Simulation summary

When one impact of a neutral 50 eV Ar atom on bare Al2O3(0001) in the α phase (incident along the normal, aimed at a point 0.1 Å from the highest Al atom, on a line that passes 0.10 Å from Al at the top and 1.61 Å from O 0.1 Å below the top, slab at 0 K) is calculated with r2SCAN molecular dynamics (remark: not checked against measurements; one trajectory, not a mean), the kinetic energy of the reflected Ar is 2.47 eV, the share of its energy that the reflected Ar keeps is 4.9 %, the exit angle of the reflected Ar (from the normal) is 6 degrees and the scattering angle of the reflected Ar (from its incident direction) is 174 degrees. When one impact of a neutral 50 eV Ar atom on a-SiO2 with 1.4 free OH/nm² (incidence at 75° to the normal, projectile path 1.09 Å from O 0.7 Å under the surface top and 0.87 Å from Si 1.7 Å under the surface top, 0 K slab) is calculated with r2SCAN molecular dynamics (remark: not checked against measurements; the total energy wasn't well conserved; one trajectory, not a mean; a learned potential made the glass), the kinetic energy of the reflected Ar is 24.53 eV and the share of its energy that the reflected Ar keeps is 49.1 %. When one impact of a neutral 50 eV Ar atom on pristine copper (111) surface (θ_i = 55° from the normal, impact parameters b_1 = 1.03 Å and b_2 = 1.82 Å (both top-layer Cu), T_s = 0 K) is calculated with r2SCAN molecular dynamics (remark: one trajectory, not a mean), the kinetic energy of the reflected Ar is 36.21 eV, the share of its energy that the reflected Ar keeps is 72.4 %, the exit angle of the reflected Ar (from the normal) is 63 degrees and the scattering angle of the reflected Ar (from its incident direction) is 64 degrees. We ran r2SCAN molecular dynamics on one impact of a neutral 50 eV Ar atom on structurally rearranged amorphous Si3N4 surface bearing NH2 and NH groups (normal incidence, impact parameter 1.32 Å to N (3.1 Å below the top) and 1.86 Å to another N (2.8 Å below the top), slab at 0 K) (remark: not checked against measurements; the slab is thin for this impact; one trajectory, not a mean; a learned potential made the glass) and found that its kinetic energy of the reflected Ar is 1.72 eV, its share of its energy that the reflected Ar keeps is 3.4 %, its exit angle of the reflected Ar (from the normal) is 25 degrees and its scattering angle of the reflected Ar (from its incident direction) is 155 degrees. We ran r2SCAN molecular dynamics on one impact of a neutral 25 eV Ar atom on H-saturated 4H-SiC(0001) in which each topmost Si carries one H (impinging along the normal, aimed 0.1 Å from the highest Si, with the line 0.10 Å from an H atom 1.5 Å over the top and 0.10 Å from an Si atom in the top level, surface at 0 K) (remark: not checked against measurements; one trajectory, not a mean) and found that its kinetic energy of the reflected Ar is 3.89 eV, its share of its energy that the reflected Ar keeps is 15.6 %, its kinetic energy of the H ejected from the front is 1.94 eV, its exit angle of the H ejected from the front (from the normal) is 39 degrees, its exit angle of the reflected Ar (from the normal) is 7 degrees and its scattering angle of the reflected Ar (from its incident direction) is 173 degrees.